NpAsSe (P4/nmm), neutral As vacancy, 24-atom cell, from the pure elements / PBEsol / defect formation enthalpy ΔH_f 1.60 eV
Al3InP2As2 (P3m1), neutral P-on-Al antisite (next to 4 P), 32-atom cell, from the pure elements / HSE06 (remark: doubtful: it includes the strain energy of another functional's geometry) / defect formation enthalpy ΔH_f 3.25 eV
NbSrO3 (R-3c), neutral Sr-site vacancy, 40-atom cell, from the pure elements / MACE-MPA-0 (machine-learned potential) / defect formation enthalpy ΔH_f 2.23 eV
HfGe4SiN8 (R3m), neutral N vacancy (next to 4 Ge), 28-atom cell, from the pure elements / r²SCAN / defect formation enthalpy ΔH_f 2.93 eV
TiTa2AlC2 (P63/mmc), neutral Ta vacancy, 48-atom cell, from the pure elements / GAM (remark: doubtful: it includes the strain energy of another functional's geometry) / defect formation enthalpy ΔH_f 5.04 eV
MoWSnS6, neutral Sn-on-S antisite (next to 2 Mo and 1 W) in a sheet, 27-atom cell, from the pure elements / r²SCAN (remark: doubtful) / defect formation enthalpy ΔH_f 2.31 eV
double perovskite MoLa2LiO6, neutral Mo-site vacancy, 40-atom cell, from the pure elements / r2SCAN+D3(BJ) (remark: doubtful: it includes the strain energy of another functional's geometry) / defect formation enthalpy ΔH_f 7.23 eV
Al3Ga5As2Sb6 (Pm), neutral Al-site vacancy (next to 2 As and 2 Sb), 32-atom cell, from the pure elements / r²SCAN (remark: doubtful) / defect formation enthalpy ΔH_f 2.98 eV
Ni7B3 (P63mc), neutral Ni-site vacancy (site 1 of 3), 40-atom cell, B-rich / r²SCAN / defect formation enthalpy ΔH_f 1.39 eV
In3Mg2 (R-3m), neutral In-site vacancy (next to 6 In and 6 Mg), 35-atom cell, In-rich / LDA (remark: doubtful: it includes the strain energy of another functional's geometry) / defect formation enthalpy ΔH_f 0.94 eV
PtCo4Fe3 (I4/mmm), neutral Co-site vacancy, 32-atom cell, from the pure elements / HSE06 (remark: doubtful: it includes the strain energy of another functional's geometry) / defect formation enthalpy ΔH_f 1.78 eV
Cd3ZnS2Te2 (P3m1), neutral Cd vacancy (site 3 of 3), 32-atom cell, from the pure elements / r²SCAN (remark: doubtful) / defect formation enthalpy ΔH_f 3.02 eV
Sn3Ge7Si6 (Cm), neutral Ge-on-Si antisite (site 6 of 6), 48-atom cell, from the pure elements / r²SCAN / defect formation enthalpy ΔH_f -0.08 eV
V2MoSi (Ama2), neutral Si vacancy, 32-atom cell, from the pure elements / r²SCAN / defect formation enthalpy ΔH_f 5.46 eV
AlTa4S8 (I-4m2), neutral S-site vacancy (3-fold site), 26-atom cell, from the pure elements / HSE06 (remark: doubtful: it includes the strain energy of another functional's geometry) / defect formation enthalpy ΔH_f 3.58 eV
In7NP6 (Imm2), neutral P-site vacancy (site 3 of 3), 28-atom cell, from the pure elements / HSE06 (remark: doubtful: it includes the strain energy of another functional's geometry) / defect formation enthalpy ΔH_f 2.54 eV